Computed values

Compound	Symmetry	Case	Functional	Remark	Result
polar orthorhombic (Pca21) HfO2 with Si on 6.25% of the cation sites	-	clamped to the polar phase's (111) plane at -1% biaxial strain, in its own lowest orientation, one quasi-random Hf30Si2O64 cell	r2SCAN+rVV10	not checked against measurements	energy above the polar Pca2_1 film 0.0 meV per formula unit
the aqueous cleavage of the Si-N bond of Si(OH)3-NHSiH3 (a cluster model of silicon nitride) by water	-	3 further explicit waters, in pure water, associative path	LC-ωPBE-D3(BJ)/SMD//B3LYP-D4	this method missed its lab check; ωB97M-V's Si-N barriers are far below those from measured etch rates	effective activation Gibbs energy at 25 °C (maximum rise above the lowest preceding minimum, reactants included) 87.9 kJ mol⁻¹; log10 of the reaction rate per bond in 1/s from the Eyring equation for pure water at 25 °C -2.6
Br⁻ + SO⁺ ion-pair channel of gas-phase SOBr under electron impact	-	-	B2GP-PLYP-D3(BJ)//ωB97X-D3(BJ)	not checked against measurements	thermochemical threshold E_th(0 K) 8.78 eV
RuSi	No. 221	slip by [001] on (110)	PBEsol on r2SCAN geometries	not checked against measurements	γ_usf with in-plane atomic positions held fixed and relaxation along the plane normal 1400 mJ/m²
amorphous Al2O3 surface bearing 7.2 OH groups per nm²	-	reaction Mo(CO)6 → Mo(CO)5* + CO at a full inhibitor layer of benzotriazole (bound by benzotriazole + OH* → C6H4N3* + H2O; 3.6 per nm²), less one molecule per cell,, supercell area 1.11 nm², p_gas = 10 Pa	transition-state theory on r2SCAN+rVV10	not checked against measurements; one patch of a glass that a learned potential made; the slab has a lower form; with estimated vibrations	log10(A / s⁻¹) for the reaction from the adsorbed state at 250 °C 11.9; base-10 logarithm of the unimolecular rate constant from the adsorbed state in s⁻¹ at 250 °C -1.6
hydrolysis of the Si–O bond in SiH3–OSiH3 (hydrogen silsesquioxane cluster model) in water	-	neat H₂O, associative path, 3 added explicit H₂O	ωB97M-V/SMD//B3LYP-D4	this method missed its lab check; in ωB97M-V/SMD it lies below a neighboring minimum, so is no barrier from that side	Gibbs energy change at 25 °C on going from the separated reactants to transition state 1 (Si-O formation accompanied by 2 H transfers) 88.0 kJ mol⁻¹; Gibbs free energy of TS2 (Si–O bond cleavage with 2 H transfers) relative to the separated reactants at 25 °C 87.2 kJ mol⁻¹
host-network oxygen near the interface of a-In3GaZn2O8 covered by a-Al2O3	-	3.9 Å into the amorphous In3GaZn2O8 from interface 1, total charge +1, reaction: O-H → H on another O, sought towards the channel's middle	r²SCAN	one path at one site in one model; may include a change elsewhere in the stack; the products have a lower arrangement; only H's modes are counted, with one too many at the saddle; not checked against measurements	forward-barrier shift from zero-point motion with hydrogen -0.008 eV; forward-barrier shift from zero-point motion with deuterium -0.005 eV; ZPVE correction to the reverse reaction barrier with H -0.009 eV; ΔZPE‡_rev (D) -0.006 eV; ZPE correction to ΔE_rxn with ordinary hydrogen (protium) 0.001 eV; difference in zero-point energy between products and reactants, with deuterium 0.001 eV
wurtzite AlN	P63mc	Sr on Al's site, charge -1, no free-carrier scattering, 1e20 defects/cm³	HSE06 (partly with r2SCAN force constants) + T-matrix and Boltzmann transport	the same calculation in r2SCAN missed its lab check on dopants that give free carriers	avg. phonon-defect scattering rate (ΔM only, f = 2 THz) 0.73 ns⁻¹; avg. phonon-defect scattering rate (ΔM only, f = 3 THz) 5.4 ns⁻¹; avg. phonon-defect scattering rate (ΔM only, f = 4 THz) 32 ns⁻¹; avg. phonon-defect scattering rate (ΔM only, f = 6 THz) 200 ns⁻¹; avg. phonon-defect scattering rate (ΔM only, f = 8 THz) 60 ns⁻¹; avg. phonon-defect scattering rate (ΔM only, f = 12 THz) 61 ns⁻¹
gaseous Rh(CO)⁻	-	singlet, anion of: carbonylrhodium	B2GP-PLYP-D3(BJ)//ωB97X-D3(BJ)	-	singlet–triplet electronic energy gap (E_T − E_S) 1.00 eV
amorphous In-Zn oxide (In:Zn = 2:1)	-	O atom (bonded to 4 In; 3.73 Å from the defect) at interstitial H (charge +1; as a hydroxyl; nearest metals In at 2.4 Å, In at 2.7 Å, In at 2.8 Å, In at 2.9 Å and In at 3.3 Å)	r²SCAN	not checked against measurements; a learned potential made the glass; without the cell's charged background, about 0.2 eV higher per unit of positive charge; with the core hole its sign may differ	initial-state chemical shift of the O 1s binding energy from its mean in the defect-free film 0.01 eV; defect-induced initial-state shift in the O 1s binding energy of the same atom 0.29 eV
amorphous SiO2 surface bearing 4.1 OH groups per nm²	-	reaction O-H* + GaMe3 → O-GaMe2* + CH4 (GaMe3 = trimethylgallium), 1.45 nm² periodic slab model	r2SCAN+rVV10	not checked against measurements; one patch of a glass that a learned potential made; the slab has a lower form	reaction energy with the products still adsorbed, referenced to the separated reactants -1.79 eV; overall energy change of reaction from isolated reactants to isolated products -1.68 eV; by-product desorption energy 0.11 eV
a-InGaZnO (In:Ga:Zn = 2:1:2)	-	O atom (neighbours Ga at 1.91 Å (which has 3 O), Ga at 1.92 Å (4 O), Zn at 2.05 Å (6 O), Zn at 2.06 Å (4 O); 3.07 Å from the defect) at an O vacancy holding one H (charge 0; as H on metal; the missing O was bonded to 3 In and 1 Ga; nearest metals Ga at 1.8 Å, In at 2.4 Å, In at 2.5 Å, In at 2.6 Å and Ga at 3.4 Å)	HSE06 on r2SCAN geometries	not checked against measurements; a learned potential made the glass; it may ionize in a larger cell; this form is never the stable one in HSE06	A_iso(¹⁷O) -50.1 MHz; ¹⁷O hyperfine coupling A_xx (smallest-magnitude principal value) -40.5 MHz; ¹⁷O hyperfine principal value (intermediate in magnitude) -40.8 MHz; ¹⁷O hyperfine coupling A_zz (largest-magnitude principal value) -69.0 MHz
the aqueous cleavage of the Ti-N bond of Ti(OH)3-NHTi(OH)3 (a cluster model of the oxidised surface of a nitride of Ti) by HBr	-	3 further explicit waters, etchant at 1 mol/L, its parts already together, a path on which the metal first binds the new group	PBE0-D3(BJ)/SMD//B3LYP-D4	this method missed its lab check; the metal has fewer neighbors than in many solids, so may react far more easily than its film; the metal may hold too few waters; ωB97M-V's barriers on metals are below measured ones; forms with a further bridge, which can be much lower, were left out	effective activation Gibbs energy at 25 °C (maximum rise above the lowest preceding minimum, reactants included) 36.9 kJ mol⁻¹; log10 k (Eyring, per bond, k in s⁻¹, 25 °C, 1 M preassociated etchant) 6.3
SiO2 on Si(001) (model 3)	-	Si dangling bond (backed by three Si, a centre of the Pb family) with added H near the interface, 0.9 Å into the Si from interface 1	HISS	one site in one model; shallow levels aren't counted; a lower structure may be missing	q for all E_F within the Si band gap 0.00 e
Y/V co-substituted Pca2₁ ZrO2 (Y on 9.38% of cation sites, V on 9.38% of cation sites)	-	fully relaxed, single Zr26Y3V3O64 SQS	HSE06	not checked against measurements; the polar phase is strongly distorted	mean optical dielectric constant 4.70
one K atom on free-standing graphene with a divacancy rebuilt as three pentagons and three heptagons	-	where it lands, in a periodic sheet of 70 atoms	r2SCAN+rVV10	-	φ on the metal-atom side 3.44 eV
substitutional Al at the Co site 0.9 Å below the Co/Si-terminated CoSi(100) surface	-	relaxed Al position: off-site	RPBE on rescaled rev-vdW-DF2 geometries	the same calculation in rev-vdW-DF2 missed its lab check on pure metals; the clean slab may be magnetic	substitution energy of Al for Co relative to solid Al and ferromagnetic bulk Co 0.77 eV
Ge (Fd-3m) doped with 0.781 at.% substitutional Bi (3.4×10²⁰ cm⁻³)	-	neutral dopants on a regular lattice, r2SCAN cell of the dopant-free crystal, SOC off, L valley used for the CBM	HSE06 on r2SCAN geometries	this method missed its lab check; the sampled k-points may miss some valleys	optical bandgap increase of the undoped host with as many excess electrons in a homogeneous neutralizing background 0.345 eV; optical effective mass for the same electron doping modelled by a uniform neutralising background instead of dopants 0.145 m_e; unscreened Drude plasma energy with the dopants replaced by jellium at the same free-electron density 1.80 eV
a-InGaZnO (In:Ga:Zn = 1:1:4)	-	Zn atom (bonded to 4 O; 3.37 Å from the defect) at interstitial H (charge +1; as a hydroxyl; nearest metals Zn at 2.3 Å, Zn at 2.4 Å, Zn at 2.4 Å, Zn at 2.6 Å and Zn at 2.7 Å)	r²SCAN	such values missed their lab check; a learned potential made the glass; includes a lasting rearrangement of the glass	⁶⁷Zn quadrupole coupling C_Q (eQV_zz/h) 42.5 MHz; asymmetry parameter η of the electric field gradient tensor 0.26
c-BP	-	W substituting for B (WB), q = -1	PBEsol	from a small supercell, whose images affect the defect strongly	W-P bond length (4 nearest P atoms) 2.22 angstrom; stretching force constant between tungsten and each of its 4 nearest phosphorus atoms 20.7 eV/Å²
polar Pca2₁ ZrO2 containing Ca on 3.12% of cation sites together with compensating O-site vacancies on 1.56% of O sites	-	(001) film, in-plane biaxial strain +2%, a single quasi-random Zr31CaO63 configuration	LDA	not checked against measurements	a lattice parameter 5.318 angstrom; unit-cell dimension along the b axis 5.120 angstrom; c-axis length 4.983 angstrom
H interstitial near the amorphous ZrO2/amorphous Al2O3 interface	-	z = 3.3 Å into a-ZrO2 (z = 0 at interface 1), nearest bonded atoms 1 O at q = +1 and 2 Zr at q = -1, ε_F = ε_VBM of a-ZrO2, μ set by molecular H2	HISS	one site in one model; not checked against measurements	defect formation energy in charge state +1 -3.91 eV; defect formation energy in charge state 0 2.57 eV; defect formation energy in charge state -1 5.06 eV
La4C2Cl5	Immm	r2SCAN structure, axes a < b < c	r2SCAN+SOC + Boltzmann transport with a constant mean free path	the same calculation in r2SCAN missed its lab check; without dispersion, so weakly bound layers or chains may lie too far apart; a component's sign depends on the scattering that is assumed; may not be converged; so anisotropic that a polycrystal's value can lie far from the mean; numerically unsure, as it hardly conducts in one direction	low-field ordinary Hall constant at 295 K for a field applied along the a direction (positive if hole-like) 56.0 ×10⁻¹⁰ m³/C; ordinary Hall coefficient R_0 at 295 K in a weak field parallel to b (negative for electron-like carriers) -44.9 ×10⁻¹⁰ m³/C; low-field ordinary R_H (295 K, H ∥ c) -11.7 ×10⁻¹⁰ m³/C; ordinary Hall coefficient R_0 in the weak-field limit at 295 K, averaged over directions (negative for electron-like carriers) -0.198 ×10⁻¹⁰ m³/C
hexagonal GaN	-	missing Ga atom adjacent to S substituting for N (VGa–SN), charge -2, atom: N with 3 Ga at 1.85 Å, 2.1 Å from the defect	r2SCAN ΔSCF	such values missed their lab check	N 1s core-level shift relative to the perfect crystal -2.21 eV; initial-state term of ΔE_B(N 1s) (defective minus perfect crystal) -2.24 eV; final-state contribution to the N 1s core-level shift relative to the perfect crystal 0.03 eV
polar Pca2₁ Hf0.5Zr0.5O2 containing Sc on 12.5% of cation sites together with compensating O-site vacancies on 3.12% of O sites	-	single-domain (001) epitaxial film at +2% in-plane biaxial strain, single Hf14Zr14Sc4O62 SQS, 1 ∥ long axis, 3 ∥ polarization defined relative to the fluorite phase	r2SCAN+rVV10	not checked against measurements	elastic constant C44 71 GPa; elastic constant C55 43 GPa; elastic constant C66 78 GPa
tin-alloyed rutile TiO2 containing 1 Sn in place of Ti per 8 formula units	-	(110)-oriented film, in-plane lattice fixed to that of RuO2, space group Cm (No. 8), axes as in undistorted rutile, chosen so that a ≤ b	PBEsol	the same calculation in PBEsol on the r2SCAN+rVV10 structure missed its lab check	optical dielectric constant ε_opt (E ∥ a) 6.89; electronic dielectric constant ε_∞ along b 6.89; ε_∞ (E ∥ c) 7.99
porous carbon-doped oxide (SiCOH) with a methyl-to-silicon ratio of 2:3 (Si27C18O45H54 supercell)	-	reaction Si-O + NH3 → Si-NH2 + H-O of one molecule with one Si-O bond, at a typical Si–O–Si linkage of 152°, breaking bond 1.62 Å, target Si bonded to 3 O and 1 C, leaving O to 2 Si	r2SCAN on r2SCAN+rVV10 geometries	barely checked against measurements; the glass is a bond-switching model; probably about 0.2 eV too low, to judge by coupled cluster on molecules	transition-state energy relative to the gas-phase molecule and pristine glass 1.72 eV; activation energy relative to the molecule's lowest-energy state next to the bond 1.93 eV
HfO2	Pca21	B on O's site, on the 4a site with 3 Hf + 1 O neighbours at a mean 2.21 Å	DD-RSH-CAM	-	(−/3−) charge transition level above the VBM 5.33 eV; (−/3−) charge transition level below the CBM 1.77 eV
bare W(110)	-	surface W atom (bonded to H and 10 W, and to 2 C of the adsorbate; 0.1 Å above the adsorbate-free surface's top heavy atom) beside reacted GaEt3 (split into C4H10Ga (on W) and C2H5 (on W)), coverage 0.88 per nm²	PBEsol ΔSCF on r2SCAN+rVV10 geometries	its lab check passed, but had no case like this; other products may be lower	BE(W 4f7/2) relative to the Fermi edge with single-line experimental calibration 31.41 eV; ΔBE(W 4f7/2) vs. the substrate peak 0.02 eV
Σ65 (740)[001] symmetric tilt grain boundary in fcc Cu	-	-	r²SCAN	this method missed its lab check	grain boundary energy 0.958 J/m²; excess volume per area, ΔV/A 0.29 angstrom
Si0.5Ge0.5(100)-(2×1) slab with every dimer atom bonded to a single Cl	-	etch step (*Si)GeCl3 → *SiCl + GeCl2(g) (GeCl2 leaving; once the site has reacted with 2 Cl2), initial Ge site coordination: 3 Cl at 2.17/2.17/2.17 Å + 1 Si at 2.52 Å, A_cell = 1.22 nm²	r2SCAN+rVV10	this method missed its lab check on barriers; includes the strain of a crowded layer; one random arrangement of the alloy	forward activation barrier from an intermediate state 0.24 eV; reverse barrier from the adsorbed products 0.73 eV; largest cumulative energy rise from any state to a later one on the reaction and desorption pathway 0.38 eV
a-InGaZnO (In:Ga:Zn = 4:2:3)	-	In atom (bonded to 5 O at 2.08 to 2.21 Å), no defects, quench #2	LAK on r2SCAN geometries	such values missed their lab check, which had only other elements; a learned potential made the glass	¹¹⁵In quadrupolar coupling constant C_Q 292 MHz